First-principles data

crystal  space group  system  theory  result
B19 MoIr (001) surface  -  outermost layer Ir, subsurface Mo  r²SCAN  vertical relaxation of surface iridium (negative towards the centre of the slab) -0.07 Å
Mg2ZnAs2  P3m1  (01-11) surface, ending in As over Zn and, on the other side, ending in As over Mg  r²SCAN  surface energy averaged over both terminations 0.76 J/m2; average of the principal surface stresses (mean of both faces, tension positive) -0.5 N/m